Calculated properties

When KRb5Ag2Br4 [C2/m] (-1.5% uniaxial strain along [100]) is calculated with DFT-HSE06 (remark: doubtful), the harmonic average of the effective mass of holes over crystal directions is 1.349 m_e. We ran rev-vdW-DF2 on 1T-hafnium diselenide [P-3m1] and found that its harmonic average of the effective mass of holes over crystal directions is 0.280 m_e. We ran AM05 on La2AgPtGa4Al8 [I4/mmm] and found that its near-Fermi-level density of states (DOS, window half-width ≈ 0.4 eV) is 0.259 states/eV per atom. When FeCo15Ni4 [P4/mmm] is calculated with MEAM (force field), the volume is 11 Å³/atom. We ran DFT (LDA) on Sn2PtTe6 [P-3m1] (-2.4% biaxial strain in the (10-10) plane) and found that its near-Fermi-level density of states (DOS, window half-width ≈ 0.2 eV) is 0.435 states/eV per atom. We ran MN12-L on NbMo3CN3 [P3m1] (+2.4% biaxial strain in the (0001) plane, other dimensions held) and found that its theoretical E_gap is 0.0 eV. When CaFeGe2 [Cmcm] is calculated with DFT-PBEsol, the volume is 18 Å³/atom. We ran DFT-PBEsol on Cu2GaAsSe4 [I-4] and found that its E_form is -0.2 eV/atom. When Xe [P63/mmc] (at 1.5 GPa) is calculated with rVV10 (remark: without LO-TO splitting), the highest optical phonon frequency at Γ is 79 cm^-1. We ran DFT-r2SCAN on Ti6Co5Ir [Immm] (-1% uniaxial strain along [010]) and found that its near-Fermi-level density of states (DOS, window half-width ≈ 0.4 eV) is 0.639 states/eV per atom, its electron spin polarization in an energy window around EF is 64.96 %, its max. atomic spin moment ms is 1.461 μ_B, its strain energy is 0.912 meV atom⁻¹ and its longitudinal stress in uniaxial tension (+) or compression (−) is -2.193 GPa. When MgZrRuRh [P4/nmm] is calculated with DFT-r2SCAN (remark: doubtful), the energy relative to the F-43m ordering is 8.208 meV atom⁻¹. When RuCuPtAl [F-43m] is calculated with WC, the ⟨vF⟩ is 2.411 10⁵ m/s and the electron spin polarization in an energy window around EF is -12.45 %.